First-principles data

Ta2Co (I4/mcm), (101) surface, 5.8 Å film by revPBE → electron work function 3.65 eV
monoclinic In5AlSb6 (Pm) by LDA → mean atomic volume 32.9 Å³/atom
orthorhombic CoRu2Si6 (Immm) by PET-OMat-S (machine-learned potential) → VRH shear modulus G 59.65 GPa, Young's modulus (Voigt–Reuss–Hill average) 159.9 GPa, max. Γ phonon freq. (computed cell) 426.1 cm-1
hexagonal InP (10-10) surface (P6_3/mmc), 6.7 Å slab by PBE → E_surf 0.50 J/m2 [experimental value: InP (F-43m): surface energy = 0.86 J/m² ((110) face, fracture surface energy)]
ZrNi, (010) surface slab, approx. thickness 15 Å, Ti instead of the outermost Zr by PBE → density of states within about 0.2 eV of the Fermi energy 1.010 states/eV per atom
Cu2Al3 (C2/m), (010) surface, 13.1 Å film by EAM (force field) → E_surf 1.39 J/m2
hexagonal TaMo3S8 (P-6m2), Re_Mo defect (site 1 of 2), on 1 of 9 sublattice sites by r2SCAN+rVV10 → density of states within about 0.4 eV of the Fermi energy 0.275 states/eV per atom
rhombohedral Mg3CdSnSiO8 (R3m) by PBE (remark: doubtful: it includes the strain energy of another functional's geometry) → formation enthalpy -2.18 eV per atom
CoSO4 (Cmcm), H substituting for O (1-fold site), 1 in 24 by PBE → total spin moment per cell 17 μB, largest atomic spin magnetic moment 2.381 μB
orthorhombic InGaAlP3 (Imm2) by HSE06@PBE → calculated band-gap energy 2.12 eV
monoclinic ScAl7N8 (Pm), Sc_Al^0 defect (site 4 of 7), 32-atom host supercell, chemical potentials taken from the elemental phases by LDA (remark: doubtful: it includes the strain energy of another functional's geometry) → ΔE_f -0.48 eV
rhombohedral CrSiTe3 (R-3), Al_Si defect, on 1 of 6 sublattice sites by PBE+D3(BJ) → substitution energy E_sub 0.02 eV
trigonal Ga3AsSb2 (11-20) surface (P3m1), 4.2 Å slab by PBEsol → IP 4.99 eV
trigonal BeZnO2 (P3m1), B_Be defect, on 1 of 9 sublattice sites by PBE → calculated widest band gap in the vicinity of the Fermi level 1.922 eV, calculated E_LUMO − E_HOMO 0.000 eV
rhombohedral BiSbSe3 (R3m), two-dimensional crystal, 2L by r2SCAN+rVV10 → cleavage energy E_cl 0.31 J/m2
L12 PtAu3 (111) surface, 7.0 Å slab by r2SCAN (remark: doubtful: it includes the strain energy of another functional's geometry) → E_surf 1.02 J/m2